DFT results

r2SCAN+rVV10 gives a C atom (bonded to H, 2 C and Ru; C-C 1.42 Å, C-Ru 2.20 Å; one of 6 alike) of intact adsorbed (benzene)(1,3-cyclohexadiene)ruthenium on bare Co(0001) (coverage 1.19 per nm²) (remark: partly dissociated, with a bond stretched by over 18%) a bonded C–H distance of 1.08 Å and a vertical offset Δz from the highest non-H atom of the pre-adsorption surface of 4.6 Å.
r2SCAN+rVV10 predicts that a C atom (in C6H16HfN2; bonded to 3 H and C; one of 2 alike) of the adsorbed product of the step O-H* + O-Hf(NEtMe)3* → (O)2Hf(NEtMe)2* + HNEtMe (earlier: Hf(NEtMe)4 binds at O-H and loses NEtMe as HNEtMe) on hydroxylated (-111) face of monoclinic-phase ZrO₂ bearing 4.5 bridging OH groups per square nanometer (coverage 0.75 per nm²) (remark: the product may have lower forms) has a bonded C–H distance of 1.09 Å, a carbon–carbon bond length of 1.52 Å and a vertical offset Δz from the highest non-H atom of the pre-adsorption surface of 4.4 Å.
r2SCAN+rVV10 gives a surface C atom (bonded to 3 H, and to C of the adsorbate; 0.2 Å above the adsorbate-free surface's top heavy atom) beside reacted HCHO (turned into C2H5O (with CH3 from the slab, on Si)) on α-cristobalite SiO2(101) with 2.4 OSiMe3 and 2.4 OH per nm² (coverage 0.61 per nm²) (remark: one of several forms of this termination; other products may be lower) a bonded C–H distance of 1.09 Å and a bond length from surface C to adsorbate C of 1.51 Å.
r2SCAN+rVV10 gives a C atom (in C6H16NSi; bonded to H, N and 2 C; one of 2 alike) of reacted SiH3(NiPr2) (split into C6H16NSi (on Cu and O) and H (on Cu)) on pristine Cu₂O (111) facet (coverage 0.81 per nm²) (remark: another termination may be more stable; the surface is metastable, as it has a lower form; includes a rearrangement of the slab; other products may be lower) a bonded C–H distance of 1.09 Å, a bonded C–N distance of 1.52 Å, a minimum C–C bond length of 1.52 Å, a maximum C–C bond length of 1.53 Å and a vertical offset Δz from the highest non-H atom of the pre-adsorption surface of 2.4 Å.
r2SCAN+rVV10 gives a C atom (in C8H13Pt; bonded to H and 2 C; one of 2 alike) of reacted Pt(MeCp)Me3 (split into C8H13Pt (on Ga and N) and CH3 (on Ga)) on pristine GaN (10-10) facet (coverage 1.01 per nm²) (remark: other products may be lower) a bonded C–H distance of 1.08 Å, a minimum C–C bond length of 1.34 Å, a maximum C–C bond length of 1.52 Å and a vertical offset Δz from the highest non-H atom of the pre-adsorption surface of 1.9 Å.
r2SCAN+rVV10 predicts that a C atom (bonded to 3 H and Al) of intact adsorbed AlHMe2 on pristine molybdenum (110) substrate (coverage 0.89 per nm²) (remark: partly dissociated, with a bond stretched by over 18%; at best metastable, as a reacted form is lower) has a bonded C–H distance of 1.09 Å, a bonded C–Al distance of 1.95 Å and a vertical offset Δz from the highest non-H atom of the pre-adsorption surface of 4.0 Å.
r2SCAN+rVV10 predicts that a C atom (in a molecule with no bond to the surface; bonded to 2 H and 2 C) of intact adsorbed (3-aminopropyl)triethoxysilane on (0001) surface of β-Si₃N₄ with NH₂ and NH coverages of 6.0 and 6.0 nm⁻² (coverage 0.67 per nm²) has a bonded C–H distance of 1.10 Å, a carbon–carbon bond length of 1.53 Å and a vertical offset Δz from the highest non-H atom of the pre-adsorption surface of 3.4 Å.
r2SCAN+rVV10 gives a C atom (bonded to H and 2 C; C-C 1.38 to 1.43 Å) of intact adsorbed Pt(MeCp)Me3 on bare GaAs(110) (coverage 0.74 per nm²) (remark: partly dissociated, with a bond stretched by over 18%) a bonded C–H distance of 1.08 Å and a vertical offset Δz from the highest non-H atom of the pre-adsorption surface of 2.5 Å.